GAM gives the Au4 Mn3(110) surface (I4/mmm, No. 139) (11.7-Å-thick slab) (remark: not the ground state; doubtful: it includes the strain energy of another functional's geometry) a surface energy of 0.7 J/m2.